Simulation summary

hybrid DFT (HSE06) predicts that Y incorporated on the Hf sublattice complexed with C incorporated on the O sublattice in ferroelectric orthorhombic HfO2 (charge 0, spin 1/2, on the O site with 4 Hf at a mean 2.18 Å, about C1 symmetry, nucleus: Hf with 6 O at 2.06 to 2.24 Å and 1 C at 2.38 Å, 2.38 Å from the atom with the most spin) (remark: the electron may be partly the host's own; the isotropic part lacks core polarization) has a smallest-magnitude principal value of the ¹⁷⁷Hf hyperfine tensor of 64.2 MHz, an intermediate-magnitude principal value of the ¹⁷⁷Hf hyperfine tensor of 65.6 MHz and a ¹⁷⁷Hf HFC principal value Aii (greatest in magnitude) of 86.1 MHz.